[HSE06 hybrid DFT] Cr2MoIr6Zn3 [Cmmm, no. 65]: average volume per atom = 13.6 Å3/atom